DFT results

- 4H-SiC in P63mc, Cl on C's site next to a vacancy of Si, 4H polytype, charge 0, spin 1/2, on the hexagonal site of C and the quasi-cubic site of Si, about C1 symmetry, nucleus: C with 3 Si at 1.79 to 1.80 Å, 3.37 Å from the atom with the most spin: DD-PBE0 on HSE06 geometries ¹³C Fermi contact term a 29.7 MHz, dipolar part of the ¹³C hyperfine interaction, (A∥ − A_iso)/2 15.4 MHz, spin-up minus spin-down electron count in the atom's Voronoi cell 0.164 electrons
- cubic diamond (C), substitutional copper atom (CuC), charge +1, spin 1, about C3v symmetry, nucleus: C with 4 C at 1.49 to 1.56 Å, 2.57 Å from the atom with the most spin, mean of 6 alike: r²SCAN on HSE06 geometries (remark: in a test radical the isotropic part was over 25% off the all-electron value) ¹³C Fermi contact term a -4.51 MHz, dipolar part of the ¹³C hyperfine interaction, (A∥ − A_iso)/2 1.37 MHz
- α-quartz SiO2, interstitial carbon atom (C_i), charge +1, spin 1/2, about C1 symmetry, nucleus: C with 1 O at 1.17 Å and 2 Si at 1.97 to 2.00 Å, part of the defect, 1.17 Å from the atom with the most spin: HSE06 (remark: a lower, rearranged state exists) ¹³C Fermi contact term a -64.1 MHz, dipolar part of the ¹³C hyperfine interaction, (A∥ − A_iso)/2 27.0 MHz, spin-up minus spin-down electron count in the atom's Voronoi cell 0.221 electrons, s-orbital spin population in the atom's PAW sphere -0.005 electrons, integrated p spin density inside the atomic PAW sphere 0.096 electrons
- sapphire (Al2O3), complex formed by an oxygen self-interstitial and a carbon-for-aluminum substitution (O_i–C_Al), charge 0, spin 1/2, about C1 symmetry, nucleus: C with 3 O at 1.20 to 1.35 Å, part of the defect, 2.43 Å from the atom with the most spin: PBEsol on HSE06 geometries (remark: this charge is never the stable one) ¹³C Fermi contact term a -4.67 MHz, dipolar part of the ¹³C hyperfine interaction, (A∥ − A_iso)/2 7.04 MHz, spin-up minus spin-down electron count in the atom's Voronoi cell 0.057 electrons